Simulation summary

monoclinic ZrO2 [P21/c], Fe on Zr's site, charge -1, spin 5/2, about C1 symmetry, nucleus: Zr with 7 O at 2.03 to 2.31 Å, 3.83 Å from the atom with the most spin by DD-PBE0 on HSE06 geometries (remark: not checked against measurements) → e²qQ/h (⁹¹Zr) -24.9 MHz